Simulation summary

According to DD-RSH-CAM, Al4N3P in Cm has a calculated band gap of 1.49 eV.
At the CAM-B3LYP level, Ga5Al3Sr2S14 in P1, No. 1 shows a calculated band gap of 6.04 eV.
At the hybrid DFT (HSE06) level, AlRh2Si2 in P-3m1, No. 164 shows a calculated band gap of 0.00 eV.
According to HISS+SOC, GaAcSrO4 in I4mm, No. 107 has a calculated band gap of 5.47 eV.